Ca3TeO6 (space group R-3) was studied in HSE06, where its computed E_gap equals 5.0 eV.

CuCd₂F₅ (space group Cmcm, no. 63) was studied in r²SCAN0, where its computed E_gap equals 2.7 eV.